First-principles data

| compound | space group | case | method | density of states N(E) averaged over approximately EF ± 0.2 eV [states/eV per atom] |
|---|---|---|---|---|
| Ge3S2SeTe3 | R3 | on the lattice of Hf3S2SeTe3 | r²SCAN+rVV10 | 0.550 |
| tetragonal In2CdZr | P4/mmm, No. 123 | - | LAK | 0.259 |
| cubic BiCaAu | - | - | DFT (LDA) | 0.133 |
| tetragonal AgPtTi | P4/nmm, No. 129 | - | HISS | 0.283 |